Computed values

Ti₃B₄N (R3̄m, no. 166) / r²SCAN / volume 8.8 Å³/atom